Calculated properties

Q: What does ωB97M-V//ωB97X-D3(BJ) give for the gas-phase dissociative ionization e⁻ + RuF(CO)4 → RuF(CO)3⁺ + CO + 2 e⁻ (remark: not checked against measurements)?
A: The thermochemical threshold at 0 K is 8.90 eV.